Calculated properties

Cs2Cd3Te4 (P42/nnm); r2SCAN+rVV10; net magnetic moment μ 0.0 μB per atom
TlAgS (Pnma); r2SCAN+rVV10; net magnetic moment μ 0.0 μB per atom
ordered PdIn0.75Ga0.25 (Pm-3m); r2SCAN; net magnetic moment μ 0.0 μB per atom
La2Pt2Bi (P4/mbm); r2SCAN; net magnetic moment μ 0.0 μB per atom